DFT results

Crystal; Case; Functional; Remark; Result
amorphous InGaZnO4 with a low mass density of 5.53 g cm⁻³; "O atom (bonded to 2 In and 1 Ga; 2.93 Å from the defect) at an O vacancy (charge 0; the missing O was bonded to 1 In, 1 Ga and 1 Zn; nearest metals Zn at 1.4 Å, Ga at 1.7 Å, In at 1.9 Å, Zn at 2.8 Å and Zn at 3.4 Å)"; DFT (r2SCAN); "such values missed their lab check; a learned potential made the glass"; "C_Q (e²qQ/h) of ¹⁷O 5.73 MHz; electric field gradient asymmetry parameter 0.71"
non-crystalline In–Ga–Zn oxide with [In]:[Ga]:[Zn] = 2:1:2; "O atom (bonded to 1 In and 3 Zn; 3.04 Å from the defect) at interstitial H (charge -1; as a hydroxyl; nearest metals Zn at 2.3 Å, In at 2.5 Å, Zn at 2.5 Å, In at 2.6 Å and Ga at 2.7 Å)"; HSE06 on r2SCAN geometries; "such values missed their lab check; a learned potential made the glass; it may ionize in a larger cell; metals trap two of the electrons, and in HSE06 such forms are almost never as stable as charge +1; includes a lasting rearrangement of the glass"; C_Q (e²qQ/h) of ¹⁷O 1.71 MHz